Simulation summary

Within r²SCAN, Fe₂MnSi [P4/mmm, No. 123] is found to have a magnetic moment per atom of 1.80 μB per atom. As measured, Fe2MnSi (L2_1, Fm-3m) has a saturation moment per atom of 0.583 μB. Cr2VTe4 [Cm] was studied in r²SCAN, where its V/N equals 24.9 Å^3/atom. As₂FeV [Pmn2₁, No. 31] was studied in r²SCAN, where its V/N equals 14.9 Å^3/atom. Within r²SCAN, Mg₂RhTe [Cmcm, No. 63] is found to have a mean ε2 over 800–2500 nm (interband only, no Drude term) of 5.6. kröhnkite-type Na₂Fe(SO₄)₂·2H₂O was studied in r²SCAN+U shifted to the HSE06 gap, where its index of refraction at 589 nm for light polarized 23° from the c-axis equals 1.59, its refractive index along the b axis at 589 nm equals 1.60 and its real part of the refractive index at 589 nm with the electric field 39° off the a axis equals 1.62. Within r²SCAN, AuMg₂Pd₄Sb [R-3m, No. 166] is found to have an average Bader volume of Mg of 5.6 Å3, an average Bader volume of Pd of 20.0 Å3, an average Bader volume of Au of 21.1 Å3 and an average Bader volume of Sb of 19.4 Å3. O₆P₄S [P2₁/c, No. 14] was studied in r²SCAN+rVV10 shifted to the HSE06 gap, where its refractive index along the b axis at 589 nm equals 1.81, its index of refraction at 589 nm almost perpendicular to the ab-plane equals 1.82 and its real part of the refractive index at 589 nm with the electric field 6° off the a axis equals 1.97. Within r²SCAN, Al₂Pt₃Sr₃ [Pnma, No. 62] is found to have an average Bader volume of Sr of 20.0 Å3, an average Bader volume of Pt of 38.0 Å3 and an average Bader volume of Al of 10.3 Å3. Co₃Pt₂Rh₂ [C2/m, No. 12] was studied in r²SCAN, where its formation energy per atom equals -0.06 eV per atom. Within r²SCAN, FeAs2 [Pnnm] is found to have a closest Fe–As contact distance of 2.36 Å. Within r²SCAN+U+rVV10, Cl₄InMnNa [P2₁/m, No. 11] is found to have an occupied Cl 3p band center relative to the valence band maximum of -2.54 eV. CuF₆Ir [C2/c, No. 15] was studied in r²SCAN shifted to the HSE06 gap, where its RI (long-wavelength limit) equals 2.07, its ε∞ equals 4.28, its RI at 589 nm equals 2.86, its long-wavelength birefringence equals 0.134, its birefringence Δn at 589 nm equals 0.504 and its absorption threshold for vertical transitions at α = 1 μm⁻¹ equals 2.08 eV. Within r²SCAN, DyP₂Pt₈ [C2/m, No. 12] is found to have a Dy 5d PDOS per atom integrated over occupied states of 2.0, a normalized first moment of the occupied Dy 5d projected density of states about EF of -3.55 eV, a Pt 5d PDOS per atom integrated over occupied states of 8.9, a normalized first moment of the occupied Pt 5d projected density of states about EF of -3.64 eV, a P 3p PDOS per atom integrated over occupied states of 3.4 and a normalized first moment of the occupied P 3p projected density of states about EF of -6.34 eV. EuCuCmTe₃ [Cmcm, No. 63] was studied in r²SCAN+rVV10, where its calculated VBM–CBM gap equals 0.18 eV. Within r²SCAN, Rh₄SbSn₃Sr₂ [P-4m2, No. 115] is found to have an interband ε2 at 0.5 eV of 67, an interband ε2 at 0.75 eV of 47, an interband ε2 at 1 eV of 37, an interband ε2 at 1.25 eV of 34, an interband ε2 at 1.5 eV of 22 and an interband ε2 at 2 eV of 11. C10H10BrO5P [P-1] was studied in r²SCAN+rVV10, where its C24 equals 1.0 GPa, its C25 equals -2.7 GPa, its C26 equals 0.7 GPa, its C34 equals 7.6 GPa, its C35 equals -9.9 GPa and its C36 equals -3.8 GPa.